First-principles data

compound	system	method	remark	Al-O distance at the transition state (a bond that the reaction forms) [Å]	C-Ti distance at the transition state (a bond that the reaction forms) [Å]	Al-C distance at the transition state (a bond that the reaction breaks) [Å]	lower bound on the transition state's imaginary frequency [cm-1]
bare rutile TiO2(110)	reaction AlMe3 → AlMe2* + Me* (dissociative adsorption), 1.15 nm² cell	r2SCAN+rVV10	sensitive to the slab's thickness	1.92	2.39	2.08	67